## La2Co4Ge3As (Amm2)
r²SCAN results
ΔEf: -0.61 eV per atom

## GaPOSeS2 (P1)
r²SCAN results
ΔEf: -0.87 eV per atom

## Rh2NiGe (P4/mmm)
MS-B86bl results
remark: doubtful: it includes the strain energy of another functional's geometry
ΔEf: -0.33 eV per atom

## Hg2Cd2SeTe3 (Fmm2)
PBEsol results
ΔEf: -0.28 eV per atom

## MgTiF6 (C2/m)
PBEsol results
ΔEf: -3.50 eV per atom

## Ag5Si (P-62m)
SOGGA11 results
ΔEf: 0.12 eV per atom

## FrCs3I4 (Cmmm)
PBEsol+SOC results
remark: doubtful: it includes the strain energy of another functional's geometry
ΔEf: -1.66 eV per atom

## In3Al2N2Sb3 (R3m)
MACE-MPA-0 (machine-learned potential) results
ΔEf: 0.09 eV per atom